First-principles data

Calculations on neutral V_{Se} (site 3 of 3) in trigonal In₄Ga₂Te₃Se₃ (P3m1) (36-atom simulation cell, with respect to the elemental phases) with DFT (LDA) (remark: doubtful: it includes the strain energy of another functional's geometry) yield a formation energy of 2.67 eV.
With MACE-MPA-0 (machine-learned potential), we obtain for a neutral Pt vacancy in WMoPt2 (P4/mmm) (32-atom cell, from the pure elements) a formation energy of 2.79 eV.
With DFT (PBEsol), we obtain for neutral Mn_{Zr} in orthorhombic CuMnZrS₄ (Imma) (28-atom simulation cell, with respect to the elemental phases) a formation energy of 2.79 eV.
Calculations on neutral V_{Cs} in orthorhombic CsMg₃CdAs₃ (Pmm2) (32-atom simulation cell, with respect to the elemental phases) with hybrid DFT (HSE06) (remark: doubtful: it includes the strain energy of another functional's geometry) yield a formation energy of 3.15 eV.
Calculations on a neutral Ni vacancy (next to 4 Fe, 4 Ni and 4 Pt) in Fe2Pt2PdNi3 (P4mm) (32-atom cell, from the pure elements) with rev-vdW-DF2 (remark: doubtful: it includes the strain energy of another functional's geometry) yield a formation energy of 1.55 eV.
With r2SCAN+D4, we obtain for a neutral Cd vacancy in MgCd3Zn2O6 (R3) (24-atom cell, from the pure elements) a formation energy of 5.55 eV.
With DFT (r2SCAN), we obtain for neutral Fᵢ in orthorhombic ordered Rb₀.₈K₀.₂F (Immm) (30-atom simulation cell, with respect to the elemental phases) a formation energy of 0.31 eV.
Calculations on a neutral Hf vacancy (next to 2 S and 4 Se) in HfZrS2Se2 (P2/m) (24-atom cell, from the pure elements) with optB86b-vdW (remark: doubtful: it includes the strain energy of another functional's geometry) yield a formation energy of 7.11 eV.
With DFT (r2SCAN), we obtain for neutral V_{Cl} in cubic Fr₂NaFeCl₆ (Fm3̄m) (30-atom simulation cell, with respect to the elemental phases) a formation energy of 1.76 eV.
Calculations on neutral V_{Ba} in monoclinic Ba₂LaZrO₆ (C2/m) (30-atom simulation cell, with respect to the elemental phases) with r2SCAN+SOC (remark: doubtful: it includes the strain energy of another functional's geometry) yield a formation energy of 7.52 eV.
Calculations on neutral V_{Sn} (site 1 of 2) in orthorhombic ordered Sn₀.₇₅Ge₀.₂₅O₂ (C222) (36-atom simulation cell, with respect to the elemental phases) with TPSS (remark: doubtful: it includes the strain energy of another functional's geometry) yield a formation energy of 11.47 eV.
Calculations on a neutral Ge vacancy (site 1 of 8) in Ge2Si (Cm) (72-atom cell, Ge-rich) with DFT (LDA) (remark: doubtful: it includes the strain energy of another functional's geometry) yield a formation energy of 3.00 eV.
Calculations on neutral Al_{Ag} (14-fold site) in monoclinic Ag₃Zn₃Al₂ (C2/m) (32-atom simulation cell, with respect to the elemental phases) with DFT (PBEsol) yield a formation energy of 0.35 eV.
With PET-OMAD-S (machine-learned potential), we obtain for neutral Ga_{Sc} in tetragonal Sc₂CoNiGa₁₀ (P4/mmm) (28-atom simulation cell, with respect to the elemental phases) a formation energy of 2.91 eV.
With DFT (LDA), we obtain for neutral V_{O} (6-fold site) in monoclinic KH₃O₂ (P2₁/c) (24-atom simulation cell, with respect to the elemental phases) (remark: doubtful: it includes the strain energy of another functional's geometry) a formation energy of 4.66 eV.
With DFT (PBEsol), we obtain for neutral V_{B} in tetragonal ScRh₂NiB (P4/mmm) (30-atom simulation cell, with respect to the elemental phases) a formation energy of 1.18 eV.